DFT results

rhombohedral Ca2NBr (R-3m, No. 166), ion: Ca, by: vacancy by the learned potential PET-MAD (on structures that it relaxed and DFT didn't) -> Ca vacancy migration barrier from a machine-learned potential 0.94 eV, Ca vacancy migration barrier for 3D diffusion (machine-learning potential) 4.09 eV